Simulation summary

m-HfO2, Al replacing Hf (Al_Hf), charge 0, spin 1/2, about C1 symmetry, nucleus: O with 3 Hf at 2.04 to 2.17 Å, 2.74 Å from the atom with the most spin by HSE06 (remark: a lower, rearranged state exists) -> Fermi contact hyperfine coupling a_iso of ¹⁷O -8.98 MHz, ¹⁷O anisotropic hfi parameter (A∥ − a)/2 -7.16 MHz, electric quadrupole interaction constant eQV_zz/h of O-17 1.25 MHz, η 0.77, spin-up minus spin-down electron count in the atom's Voronoi cell 0.039 electrons, PAW-sphere s spin population of the atom 0.001 electrons
gas-phase reaction SiH3CH3 → SiHCH3 + H2 by PBE0-D3(BJ) (remark: the same calculation in ωB97M-V missed its lab check on main-group barriers; the saddle lies below the separated products) -> activation enthalpy ΔH‡ at 298 K, one step 242.5 kJ mol⁻¹, S(TS) − S(reactants) at 298 K and 1 bar, single step 17 J/(mol K)
θ-Al2O3 (C2/m, #12), aluminum–oxygen divacancy (V_Al–V_O), charge 0, spin 1/2, on the Al site with 4 O at a mean 1.77 Å and the O site with 3 Al at a mean 1.83 Å, about Cs symmetry, nucleus: Al with 4 O at 1.73 to 1.80 Å, 3.21 Å from the atom with the most spin by DD-PBE0 on HSE06 geometries -> spin-up minus spin-down electron count in the atom's Voronoi cell -0.001 electrons
bare Ru(0001), (2,4-dimethylpentadienyl)(ethylcyclopentadienyl)ruthenium adsorbed, 1.01 nm² cell by r2SCAN+rVV10 (remark: crowded by its periodic images; the adsorbed molecule has a nearly broken bond) -> adsorption energy for molecular (undissociated) adsorption, negative if favorable -3.23 eV
aqueous cleavage of the Si-H bond of Si(OSiH3)3-H (a cluster model of silicon's native oxide) by water (helped by NH3), 1 M etchant, 3 more waters treated explicitly, associative channel by PBE0-D3(BJ)/SMD//B3LYP-D4 (remark: this method missed its lab check; the change with temperature is unreliable) -> log10(k_Eyring/s⁻¹) per bond at 80 °C with 1 mol/L etchant 0.2
amorphous In-Zn oxide (In:Zn = 1:2), O atom (neighbours Zn at 1.91 Å (which has 3 O), Zn at 1.92 Å (4 O), Zn at 2.05 Å (4 O), In at 2.13 Å (6 O); 2.56 Å from the defect) at an O vacancy holding one H (charge +1; as H on metal; the missing O was bonded to 2 In and 2 Zn; nearest metals Zn at 1.9 Å, In at 2.1 Å, In at 2.3 Å, Zn at 2.9 Å and Zn at 3.5 Å) by r2SCAN ΔSCF (remark: not checked against measurements; a learned potential made the glass; without the cell's charged background, about 0.2 eV higher per unit of positive charge) -> O 1s BE shift vs. mean O BE of the defect-free film 0.32 eV
amorphous SiO2 with 4.1 OH per nm², etch step (*O)SiF3 + SF4(g) → *OSF3 + SiF4(g) (SF4 breaking the last Si-O back bond; once the site has reacted with 2 HF), at the Si that starts bonded to F at 1.56, F at 1.57, F at 1.57 and O at 1.60 Å, whose 1.60 Å bond breaks, 1.45 nm² cell by RPBE//r2SCAN+rVV10 (remark: r2SCAN+rVV10 missed its lab check on barriers; one patch of a glass that a learned potential made; one site of one small amorphous model; the surface is metastable, as it has a lower form) -> reaction barrier measured from the adsorbed initial state 1.01 eV, transition-state energy relative to the separated reactants 1.09 eV, reverse barrier from an intermediate -0.13 eV
dissociation of Al(CH3CH(CH2)CH3)3F* into Al(CH3CH(CH2)CH3)2F* and CH3CH(CH2)CH3* on Al-terminated RuAl(100) by RPBE//rev-vdW-DF2 (remark: this method puts whole depositions too far uphill) -> reaction energy with each species adsorbed separately -0.27 eV
[Ru(H2O)6]³⁺(aq) + S2O3²⁻(aq) ⇌ [Ru(S2O3)(H2O)5]⁺(aq) + H2O, ligand, in any protonation state: thiosulfate by PBE0-D3(BJ)/SMD//B3LYP-D4 with no outer waters (remark: the same calculation in ωB97M-V/SMD missed its lab check; the method's mean absolute error on like measurements is 8.8 log units) -> log₁₀ K_bind (25 °C) 32.3
Mg-for-Ta substitution in amorphous Cu50Ta50, mean of the per-site values by RPBE on r2SCAN geometries (remark: not checked against measurements; a learned potential made the glass; only 2 sites gave a value) -> E_sub (vs. bulk Mg and bulk Ta) 0.65 eV
La on Hf's site in a stack of amorphous HfO2 between Pt(111) electrodes, 2.6 Å from the electrode's outer plane at interface 1, at a site bonded to 6 O, 9.9×10¹³ per cm² by PBEsol (remark: one site in one model; includes another atom's leaving its site; includes a wider rearrangement of the stack; not checked against measurements) -> E_form at the electrode E_F vs. dhcp La and hcp Hf 0.90 eV
asymmetric 44.4° grain boundary (1 -11 5)/(-1 -1 1) (Σ21) in fluorite CoSi2 by r2SCAN -> largest void radius, taken to atomic centers with no atomic radius subtracted 2.30 Å